DFT results

crystal, system, theory, remark, result
(101) surface of α-cristobalite SiO2 with OCH3 at a coverage of 4.9 nm⁻², "surface O atom (bonded to Si, and to Al of the adsorbate; 1.3 Å below the adsorbate-free surface's top heavy atom) beside reacted AlMe2Cl (split into CH3AlCl (on O) and C2H6 (with CH3 from the slab, with no bond to the surface)), at a coverage of 0.61/nm²", r2SCAN+rVV10, other products may be lower, d_O-Si 1.59 Å; oxygen–aluminum bond distance to the adsorbate 1.73 Å
hexagonal InN, "carbon substituting for nitrogen, charge state q = 0, spin S = 1/2, defect density 1×10²⁰ cm⁻³, relaxation time approximation at 300 K", r2SCAN + T-matrix and Boltzmann transport, "this method missed its lab check; leaves out scattering by the defect's spin or reorientation; rough, as its electronic state depends on the k-points; sensitive to a small gap between the defect's levels", frequency below which phonons carry 50% of the heat 2.7 THz; phonon mean free path ℓ at which the normalised accumulated κ is 50% 140 nm